Simulation summary

Formula & Symmetry & System & Method & Remark & Result \\
\hline
tetragonal NTi$_2$ & P4$_2$/mnm & one B atom captured by the Ti monovacancy, B coordinated by 1 N & DFT-r2SCAN & not checked against measurements & vacancy trapping energy of interstitial boron neglecting zero-point energy (positive when trapping is favorable) 0.21 eV; E$_{bind}$(B_i–vacancy) incl. ZPE (attraction positive) 0.23 eV \\
hexagonal NTa & P$\bar{6}$2m & one B atom captured by the N monovacancy, B coordinated by 5 Ta & PBEsol on rescaled r2SCAN geometries & not checked against measurements & vacancy trapping energy of interstitial boron neglecting zero-point energy (positive when trapping is favorable) 4.49 eV; B–vacancy binding energy (relative to interstitial B, positive for attraction, with r2SCAN ZPE correction) 4.48 eV \\
tetragonal CNTi$_2$ & I4$_1$/amd & one B atom captured by the Ti monovacancy, B with 1 N and 2 C neighbors & RPBE on rescaled r2SCAN geometries & not checked against measurements & vacancy trapping energy of interstitial boron neglecting zero-point energy (positive when trapping is favorable) 3.90 eV; B–vacancy binding energy (relative to interstitial B, positive for attraction, with r2SCAN ZPE correction) 3.92 eV \\
hexagonal NbSi$_2$ & P6$_2$22 & one B atom captured by the Nb monovacancy, B coordinated by 4 Si & DFT-r2SCAN & not checked against measurements & vacancy trapping energy of interstitial boron neglecting zero-point energy (positive when trapping is favorable) 0.61 eV; E$_{bind}$(B_i–vacancy) incl. ZPE (attraction positive) 0.61 eV \\